DFT results

PBEsol ΔSCF on r2SCAN+rVV10 geometries run on bare NiSi(010), in the setting Pnma, whose b is the shortest axis, surface Ni atom (bonded to 4 Si, and to O of the adsorbate; 0.1 Å above the adsorbate-free surface's top heavy atom) beside intact adsorbed CF3COOH, coverage 0.89 per nm² (remark: its lab check passed, but had no case like this; the thin slab distorts; the surface is metastable, as it has a lower form; at best metastable, as a reacted form is lower) finished: ΔBE(Ni 2p3/2) vs. the substrate peak = -0.94 eV